Simulation summary

We ran HSE06 ΔSCF on r2SCAN+rVV10 geometries on an In atom (in C2H6InO3; bonded to 2 C, and to 2 O of the surface) of the adsorbed product of the step O-InMe2* + O3 → O-InMe(CH2-OOOH)* (earlier: InMe3 binds at O-H and loses Me as CH4) on hydroxylated (111) surface of bixbyite-type In2O3 with a bridging OH coverage of 3.4 nm⁻² (areal coverage of 0.56 per square nanometer) (remark: its lab check passed, but had no case like this; the product may have lower forms) and found that its XPS chemical shift of In 3d5/2 from the substrate component is 1.00 eV.